| Crystal | Space group | Case | Method | Remark | Result |
|---|---|---|---|---|---|
| Ga2 S1 Te1 | P63mc, #186 | - | PET-OMat-S+D3(BJ) (machine-learned potential) | - | bulk modulus B0 30 GPa |
| LiCo2Si | Fm-3m | - | r2SCAN | - | calculated bandgap energy 0.0 eV |
| Ge3 Mo1 Si1 W1 | Cm, #8 | 2 + 2 superlattice | r2SCAN-L | - | ΔHf 0.0 eV/atom |
| Ga2 Se1 Te1 | - | free-standing 2D crystal, two layers, turned 180°, Se over a hollow | r2SCAN+D3(BJ) | - | unit-cell edge length a 3.918 Å; mean distance to the closest neighbouring atom 2.497 Å; thickness between the outermost atoms 13.10 Å; interlayer separation d (center to center) 8.260 Å |
| Pd1 Se1 Te1 | P3m1, #156 | 1 + 1 superlattice | HSE06+D3(BJ) | - | calculated bandgap energy 0.0 eV |
| Ti3Mn3O | P31m | 1 + 1 superlattice | PBEsol | - | average DOS within approximately ±0.4 eV of the Fermi level 1.035 states/eV per atom; spin polarization ratio near the Fermi energy -10.85 %; maximum local spin moment 2.680 Bohr magnetons |
| MoWRhCo | Pmmm | 2 + 2 superlattice | SevenNet-l3i5 (machine-learned potential) | - | ΔHf -0.1 eV/atom |
| Cu2 In1 Ni2 Y1 | P-4m2, #115 | 2 + 2 superlattice | vdW-DF-cx | doubtful: it includes the strain energy of another functional's geometry | ΔHf -0.3 eV/atom |